Calculated properties

Formula  Symmetry  Case  Functional  Remark  Result
V4MoMn5  P4/mmm  (110) surface, 4.0 Å film  HISS  doubtful: it includes the strain energy of another functional's geometry  surface energy 3.95 J/m2
In3AlSb4  P3m1  -  PET-OMAD-S (machine-learned potential)  -  volume 33.1 Å^3/atom
PtB (platinum monoboride)  No. 139  (100)-oriented surface, 5.7 Å film  HSE06  doubtful: it includes the strain energy of another functional's geometry  surface energy 2.09 J/m2
Ta₂MoMnRu₂  No. 107  -  r²SCAN  doubtful: the cell and its end members may not have kept one structure  enthalpy of mixing ΔH_mix from the P4/mmm end members Ta₃MnRu₂ and Mo₃MnRu₂ 56.82 meV/atom
Sr₂Pd₂Bi₃  -  slab model of the (100) surface, about 11 Å thick (on the ordered crystal's own axes), with As for the outermost Bi  r²SCAN  doubtful  electron work function 2.92 eV
TiRuO₃  No. 148  neutral titanium vacancy defect (VTi), 40-atom cell, from the pure elements  r²SCAN  -  ΔEf 5.38 eV
Sn2Si4C3Ge3  Pm  neutral Ge vacancy (site 2 of 3), 24-atom cell  AM05  -  density of states within about 0.4 eV of the Fermi energy 0.213 states/eV per atom
Ba8Pd3Cu  R-3m  neutral Ba vacancy (next to 3 Pd), 24-atom cell, from the pure elements  PBEsol  -  ΔEf 2.07 eV